Fe8Ga (I4/mmm, #139), neutral iron vacancy (VFe) (8-fold site), simulation box of 27 atoms by r²SCAN+rVV10 → N(E) within ~0.4 eV of EF 0.658 states/eV per atom, spin polarisation near the Fermi level -47.70 %, net magnetic moment of the simulation cell (spin only) 61.18 μ_B, maximum spin magnetic moment on a single atom 2.953 μ_B
CGeSiSn (Pmc21, #26) by HISS → N(E) within ~0.4 eV of EF 0.015 states/eV per atom
GeHgSe (Pmn21, #31), (100) face, 7.8 Å thick film by r2SCAN → E_surf 0.2 J/m²
Bi2Sb4SeTe8 (Cm, #8), two-dimensional (2D) nanosheet, thickness 1 layer by HSE06+D3 (remark: doubtful) → conduction band minimum below the vacuum level 4.2 eV